{"compound": "elementary step C2H5* → CH3CH* + H* at the Al/Ru-terminated (110) surface of RuAl", "method": "harmonic transition-state theory on RPBE//rev-vdW-DF2", "log10 of the forward rate constant in s⁻¹ (200 °C)": 11.3, "log10 of the forward rate constant in s⁻¹ (300 °C)": 11.6, "log10 of the forward rate constant in s⁻¹ (400 °C)": 11.8, "log10 of the backward rate constant in s⁻¹ (300 °C, per site at unit coverages)": 8.6}
{"compound": "bare Ge(100), with buckled dimers (p(2×2))", "system": "reaction SiH2Cl2 → SiH2Cl* + Cl* (dissociative adsorption), 1.28 nm² cell", "method": "rev-vdW-DF2//r2SCAN+rVV10", "remark": "not checked against measurements", "adsorption energy before reaction (negative if bound) [eV]": -0.40, "reaction energy (from the separated reactants to the product) [eV]": -1.14, "reaction energy (from the separated reactants to the product, at the best site found) [eV]": -1.27}
{"compound": "gas-phase dissociative electron attachment e⁻ + NbCl5(NMe3) → NbCl4(NMe3)⁻ + Cl", "method": "PBE0-D3(BJ)//ωB97X-D3(BJ)", "remark": "not checked against measurements", "thermochemical threshold energy at 0 K [eV]": 0.51}
{"compound": "zincblende gallium(III) arsenide", "space_group": "F-43m", "system": "sulfur-gallium pair (S_As–Ga_As), charge -1, atom: S with 4 Ga at 2.42 to 2.59 Å, part of the defect", "method": "HSE06 ΔSCF on r2SCAN geometries", "remark": "such values missed their lab check, which had only other elements; one k-point can split like atoms by about 0.3 eV", "core-level S 2p binding-energy shift (relative to S on As's site at charge +1) [eV]": -0.59}
{"compound": "reaction Hf(N(CH3)2)3(Cp)* → Hf(CH3NCH2)(N(CH3)2)2(Cp)* + H* on Si-terminated HfSi(210) (axes b < c < a)", "method": "RPBE//rev-vdW-DF2", "remark": "DFT didn't follow the whole path; the reactant is unbound in this method, so this means little", "activation barrier from the adsorbed reactant [eV]": 1.45}
{"compound": "gaseous RhO(OH)", "system": "name: hydroxooxorhodium", "method": "binary-encounter-Bethe (BEB) theory on G0W0 levels//ωB97X-D3(BJ)", "remark": "not checked against measurements", "peak total electron-impact ionization cross section [Å²]": 9.47, "electron energy at the peak of the ionization cross section [eV]": 88}
{"compound": "ZnInGaO4", "space_group": "R3m", "system": "Gd on Ga's site, ordered model, neutral, 1e20 defects/cm³, 300 K, relaxation-time approximation", "method": "PBEsol (partly with r2SCAN force constants) + T-matrix and Boltzmann transport", "remark": "the same calculation in r2SCAN missed its lab check; the real, disordered material conducts heat much less well", "phonon frequency (below which 50% of the heat is carried) [THz]": 1.3, "phonon mean free path (below which 50% of the heat is carried) [nm]": 220}
{"compound": "excess boron atom in a-TiSi", "system": "mean over cells, at the most stable site", "method": "r2SCAN meta-GGA", "remark": "a learned potential made the glass", "distance from B to the nearest host atom [Å]": 2.06, "coordination number of B": 8.3}
{"compound": "alpha-quartz germania", "system": "phosphorus-nitrogen pair (P_Ge–N_O), charge 0, C1 symmetry, local vibrational mode: the highest of 7, shared by the defect's P and N", "method": "PBEsol at r2SCAN's lattice", "remark": "its lab check passed, but had no case like this", "harmonic wavenumber [cm-1]": 1223}
{"compound": "bare Au(111)", "system": "ordered monolayer of the carboxylic acid C7HF5O2 (R-COOH → RCOO* + ½ H2, R = pentafluorophenyl), 3.43 molecules per nm², 2 per cell", "method": "rev-vdW-DF2", "remark": "this kind of calculation missed its lab check; without the herringbone reconstruction", "monolayer thickness (from the uncoated surface's top atom to the molecules', not counting H) [Å]": 8.4}
{"compound": "α-cristobalite SiO2(101) surface with 4.9 single silanol groups per nm²", "system": "band of the antisymmetric Si-C stretch of CH3 bonded to Si (mixed with the motion of the slab's own bonds; rock of CH3 bonded to Si; 2 modes per cell) at the reacting site before the step O-SiMe3* + HfCl4 → O-HfCl3* + SiMe3Cl (earlier: SiMe3(NMe2) binds at O-H and loses NMe2 as HNMe2), 1.6 nm² cell", "method": "r2SCAN+rVV10", "remark": "such values missed their lab check in r2SCAN+rVV10; less sure, as it couples to atoms that were held", "harmonic wavenumber (intensity-weighted mean) [cm-1]": 690, "harmonic wavenumber with D in place of H [cm-1]": 589}
{"compound": "zinc-blende GaP", "space_group": "F-43m", "system": "Cl on P's site, neutral, Cl relaxed off the site", "method": "r2SCAN + T-matrix and Boltzmann transport", "remark": "this method missed its lab check; rough, as it's largely extrapolated to long waves; rough, as an atom is too loosely held to be harmonic", "lattice thermal conductivity at 300 K (1e21 defects/cm³) [W/(m K)]": 8.96}